Calculated properties

the gas-phase dissociative ionization e⁻ + BMe3(NH3) → BMe2(NH3)⁺ + CH3 + 2 e⁻ was studied in r2SCAN-D4//ωB97X-D3(BJ) (remark: not checked against measurements), where its thermochemical threshold at 0 K equals 8.45 eV. Within r²SCAN, oxygen interstitial (O_i) in amorphous Ga-Zn oxide with Ga:Zn = 2:1 (at a site where it rests at charge 0 as a peroxide ion, with O bonded to Ga at 1.86 Å, Ga at 1.92 Å, and O bonded to Ga at 2.04 Å, Zn at 2.11 Å) (remark: a learned potential made the glass; not checked against measurements, and a related check on crystals missed; a single hole may be bound too weakly; one site in one model; a lower form of another sort isn't counted; the holes would rather be in the valence band) is found to have an effective electron correlation energy (U) of -0.16 eV. Within rev-vdW-DF2//r2SCAN+rVV10, the clean Pt(111) surface after uptake of 1.2 Br atoms/nm² (0.80 nm² cell) (remark: r2SCAN+rVV10 missed its lab check on level shifts; r2SCAN+rVV10's magnetism here may be an artefact) is found to have a surface work function of 5.53 eV and a change in work function from the unmodified surface of -0.40 eV. Within r2SCAN+rVV10, a 4-atom Ru cluster on graphene (lowest heaped or upright form) is found to have a smallest Ru-Ru separation within the cluster of 2.20 Å, a minimum distance to surface C atoms of 2.11 Å, an overall charge state of the cluster from Bader charge analysis of 0.58 e, a net Hirshfeld spin moment of the cluster of 3.8 μ_B and a cluster adhesion energy referenced to the unrelaxed gas-phase cluster in its supported shape (positive means bound) of 2.63 eV. The mean line of the regular Si atoms inside the amorphous SiO2 in a stack of SiO2 film on (1-100)-oriented 4H-SiC was studied in r2SCAN ΔSCF on HSE06 geometries (remark: one small model of the interface; includes this model's interface dipole), where its EB(Si 2p) relative to E_VBM(4H-SiC), calibrated to one measured peak equals 102.28 eV. the process e⁻ + GaH2(NH2) → GaH2 + NH2⁻ (dissociative attachment, gas phase) was studied in PBE0-D3(BJ)//ωB97X-D3(BJ) (remark: not checked against measurements), where its thermochemical threshold at 0 K equals 3.31 eV. A C atom (in CH3Al; bonded to 3 H and Al) of reacted AlHMe2 (split into CH4Al (on Ru) and CH3 (on Ru)) on clean (0001) surface of ruthenium (coverage 0.99 per nm²) was studied in RPBE ΔSCF on r2SCAN+rVV10 geometries (remark: its lab check passed, but had no case like this; other products may be lower), where its Fermi-referenced C 1s XPS binding energy calibrated to a single measured peak equals 283.45 eV. Within scalar-relativistic r2SCAN, an isolated pair of neutral Rb and Mo atoms (lowest electronic state found, classical scattering by the repulsive part of the potential, Rb striking Mo at rest, by laboratory energy) (remark: not checked against measurements) is found to have a nuclear stopping cross-section εn at an incident energy of 189 eV of 462 eV Å², a nuclear stopping cross-section εn at an incident energy of 567 eV of 868 eV Å², a nuclear stopping cross-section εn at an incident energy of 1891 eV of 1550 eV Å² and a nuclear stopping cross-section εn at an incident energy of 5672 eV of 2410 eV Å². the gas-phase reaction SeH(iPr) → SeH + iPr was studied in r2SCAN-D4//PBE0-D3(BJ), where its BDE_298 equals 234.0 kJ/mol. Within HSE06, an O vacancy in a stack of amorphous HfO2 sandwiched between TaN(001) electrodes (3.8 Å from the electrode's outer plane at interface 1, in the amorphous HfO2, at a site bonded to 3 Hf, 8.0×10¹³ per cm²) (remark: one site in one model) is found to have a Bader charge transfer from defect to electrode, in electrons gained by the electrode of 0.01 and a minimum Hf-Hf distance across the vacant site of 3.09 Å. Within r2SCAN+rVV10, the etch step *NbCl3 + *Cl → NbCl4(g) (the Nb is an adatom, and takes Cl from the terrace) on Nb(110) with its terrace covered by 0.8 Cl per nm² (1.23 nm² cell) is found to have an interatomic Nb-Cl distance in the activated complex (bond made by the reaction) of 3.32 Å, a length of the shortest of 3 scissile Nb-Cl bonds in the transition-state geometry of 2.58 Å, a Nb–Cl separation at the saddle point (longest of 3 bonds broken in the reaction) of 4.11 Å and a lower bound on the imaginary frequency of the transition state of 41 1/cm. Within rev-vdW-DF2, adsorbed cyclo[C(CH2CH3)(SiI3)CHCHCHCH] on the Ru/Si-terminated CsCl-type RuSi(110) surface (remark: this method missed its lab check on binding energies) is found to have a harmonic-oscillator adsorption free energy at 10 Pa, 200 °C of 0.03 eV, a harmonic-oscillator adsorption free energy at 10 Pa, 300 °C of 0.32 eV and a harmonic-oscillator adsorption free energy at 10 Pa, 400 °C of 0.61 eV. NO⁻ formation from gaseous Fe(NO)2 by electron-induced ion-pair dissociation, leaving Fe(NO)⁺ was studied in CCSD(T)//ωB97X-D3(BJ) (remark: not checked against measurements), where its thermochemical threshold at 0 K equals 9.27 eV. HNMe2 adsorbed on bare rutile TiO2(110) (coverage 0.87 per nm², intact) was studied in RPBE-D3//r2SCAN+rVV10 (remark: depends on the slab's thickness), where its adsorption energy, defined as E(adsorbate/surface) − E(surface) − E(free adsorbate) equals -1.62 eV. Within r²SCAN, polar orthorhombic (Pca21) ZrO2 with Ge on 6.25% of the cation sites and uncompensated vacancies on 1.56% of the O sites (stress-free, one quasi-random Zr30Ge2O63 cell) (remark: not checked against measurements) is found to have a direction-averaged clamped-strain static permittivity of 26.7, a mean electronic dielectric constant of 5.03, an εa at fixed strain (static, long axis) of 22.5, an ε22^S (static) of 28.0 and an ε33^S (static, polar axis c) of 29.6. SiFI(ads) → SiF(ads) + I(ads) on Si-terminated RhSi(011) (MnP type, axes b < a < c) was studied in RPBE//rev-vdW-DF2 (remark: not checked against measurements), where its ΔEr (each adsorbed species calculated separately) equals 0.09 eV. the reaction Co(acac)* + H* → Co* + Hacac* on Al/Co-terminated CoAl(110) (Hacac: acetylacetone (enol), acac: acetylacetonate) was studied in rev-vdW-DF2 (remark: this method puts whole depositions too far uphill; the program warned about an electronic state), where its ΔEr (each adsorbed species calculated separately) equals 1.03 eV. the reaction InClBr(g) + e⁻ → InBr⁺(g) + Cl⁻(g) + e⁻ was studied in PBE0-D3(BJ)//ωB97X-D3(BJ) (remark: not checked against measurements), where its thermochemical threshold at 0 K equals 7.61 eV. Within PBE0-D3(BJ) on r2SCAN+rVV10 geometries, the reaction Si-H + HBr → Si-Br + H2 of one molecule with one Si-H bond in a-SiCN:H (39 at.% H, Si36N22C28H54) (at one 1.49 Å bond picked as typical, with the attacked Si bonded to 2 H and 2 C, and the leaving H to 1 Si) (remark: not checked against measurements; the glass is a bond-switching model) is found to have a reactant complex energy with respect to the isolated molecule and the empty glass of -0.44 eV. Within DD-r2SCAN, a nearest-neighbor F_O–Va_Mg pair in rock-salt MgO (in its lowest form at each charge) (remark: the supercell may bias an open shell's anisotropy; not checked against measurements) is found to have a (dE_f/dε_∥)_min over orientations, (001) biaxial strain, tension positive, q = 0 of -78 meV/%, an upper bound over defect orientations of the formation energy change per unit tensile biaxial strain in the (001) plane, defect charge 0 of -7 meV/%, a dE_f/dε for uniaxial stress ∥ [110] (ε > 0 in tension, q = 0, min. over orientations) of -37 meV/% and a strain derivative of the defect formation energy for uniaxial stress along [110] (tensile strain positive), charge state 0, maximum over defect orientations of -3 meV/%. The recoil ejection of S from the surface of bare zinc-blende ZnS(110) (kick along the outward normal to the S atom, which has 3 S-Zn bonds to the surface and lies 0.01 Å below the highest atom, 1.22 nm² cell at 0 K) was studied in r²SCAN, where its mean length of its S-Zn bonds to the surface (before the kick) equals 2.27 Å, its pre-recoil Bader charge QB of the S that receives the kick equals -0.88 e and its pre-recoil average Bader net charge of the zinc atoms bonded to it equals 0.91 e. Within PBEsol + Landauer transport, the asymmetric 46.4° grain boundary (12 -11 5)/(16 -3 -5) (Σ29) in CsCl-type NiAl (remark: the same calculation in r2SCAN missed its lab check on pure metals' clean boundaries; may not be converged) is found to have a resistance–area product (RA) of 0.638 fΩ m², a mean probability of electron backscattering into the (12 -11 5) grain for incidence from that grain of 41.2 %, a mean probability of electron backscattering into the (16 -3 -5) grain for incidence from that grain of 38.2 % and a Landauer G/A of 0.6217 ×10¹⁵ S/m². Within transition-state theory on HSE06-D3(BJ) on r2SCAN+rVV10 geometries, one Ar atom on free-standing monolayer 1H-MoS2 with one Mo vacancy (remark: not checked against measurements; a lower site may be missing; rough, by a factor of ten or more; no tunnelling) is found to have a base-10 logarithm of the membrane-crossing rate per opening in s⁻¹ from the gas phase at 1 bar and 25 °C of -57.2 and a base-10 logarithm of the membrane-crossing rate per opening in s⁻¹ from the gas phase at 1 bar and 400 °C of -21.9. Within ωB97M-V//PBE0-D3(BJ), the gas-phase reaction GaCl2(NEt2) → GaCl2(NHEt) + C2H4 (remark: not checked against measurements) is found to have an enthalpy of activation, ΔH‡, at T = 298 K for one step of 306.4 kJ/mol, a Gibbs activation energy of the one-step reaction at 298 K and 1 bar of 305 kJ/mol, a Gibbs activation energy of the one-step reaction at 500 K and 1 bar of 304 kJ/mol and a Gibbs activation energy of the one-step reaction at 700 K and 1 bar of 302 kJ/mol. Within r²SCAN, an In atom (bonded to 5 O; 2.71 Å from the defect) at interstitial H (charge +1; as a hydroxyl; nearest metals Zn at 2.3 Å, In at 2.7 Å, Zn at 2.7 Å, Zn at 2.8 Å and In at 2.8 Å) in a-InZnO (In:Zn = 1:3) (remark: such values missed their lab check, which had only other elements; a learned potential made the glass) is found to have a ¹¹⁵In nuclear quadrupole coupling constant (C_Q) of 237 MHz and an EFG asymmetry parameter η of 0.33. Within rev-vdW-DF2 with spin-orbit coupling, a 3-layer stack of GaS in AbbA BaaB AbbA stacking (sites lettered from the bottom, anions in capitals) (remark: not checked against measurements) is found to have a VBM relative to the vacuum level above (at 0.13 of the way from Γ to K) of -6.007 eV, a proportion of the valence-band-edge state localised in layer 1 from the bottom of 24 %, a proportion of the valence-band-edge state localised in layer 2 from the bottom of 51 %, a proportion of the valence-band-edge state localised in layer 3 from the bottom of 24 %, a conduction band minimum at Γ relative to the top vacuum level of -4.143 eV and a layer-projected weight of the conduction band minimum (CBM) on layer 1 from the bottom of 30 %. Within optB88-vdW//rev-vdW-DF2, *CHOH → *COH + *H on the Ni/Si-terminated NiSi(111) facet (remark: not checked against measurements) is found to have a ΔEr (each adsorbed species calculated separately) of 0.22 eV. An In atom (bonded to 6 O; 4.00 Å from the defect) at an O vacancy holding one H (charge +1; as H on metal; the missing O was bonded to 2 In and 2 Zn; nearest metals Zn at 2.0 Å, In at 2.3 Å, Zn at 2.4 Å, In at 2.5 Å and Zn at 2.9 Å) in non-crystalline In–Ga–Zn oxide with [In]:[Ga]:[Zn] = 5:1:6 was studied in r²SCAN (remark: such values missed their lab check, which had only other elements; a learned potential made the glass), where its ¹¹⁵In nuclear quadrupole coupling constant (C_Q) equals -153 MHz and its EFG asymmetry parameter η equals 0.88. Within HSE06 on r2SCAN geometries, an H atom (neighbours Ga at 1.61 Å (which has 3 O), In at 2.09 Å (5 O); nearest O at 2.68 and 2.69 Å) at an O vacancy holding one H (charge +1; as H on metal; the missing O was bonded to 1 In and 2 Ga; nearest metals Ga at 1.7 Å, In at 2.0 Å, Ga at 2.8 Å, Ga at 2.9 Å and Ga at 3.3 Å) in non-crystalline In–Ga–Zn oxide with [In]:[Ga]:[Zn] = 2:3:1 (remark: such values missed their lab check, which had only other elements; a learned potential made the glass) is found to have an electric quadrupole coupling constant C_Q of the ²H nucleus of 0.074 MHz and an EFG asymmetry parameter η of 0.22. the gas-phase ion-pair formation e⁻ + Ir(allyl)(CO) → Ir(CO)⁻ + allyl⁺ + e⁻ was studied in ωB97M-V//ωB97X-D3(BJ) (remark: not checked against measurements), where its thermochemical threshold at 0 K equals 10.00 eV. the gas-phase reaction ReF2 → ReF + F was studied in PBE0-D3(BJ), where its r(Re-F), leaving ligand, reactant geometry equals 1.913 Å, its sum of Wiberg-Mayer bond orders to the leaving ligand equals 0.65, its relaxed stretching force constant of the bond being broken equals 406 N/m, its net Bader charge on the leaving group in the reactant equals -0.70 e and its vertical electronic dissociation energy (unrelaxed fragments) equals 566 kJ/mol. B trapped at a vacancy in Ti (P63/mmc) (B next to 12 Ti) was studied in r²SCAN, where its lowest of the three local vibrational mode energies of B (host atoms fixed) equals 23 meV, its second-lowest of the three local vibrational mode energies of B (host atoms fixed) equals 23 meV and its highest of the three localised-mode energies of boron (frozen host) equals 33 meV.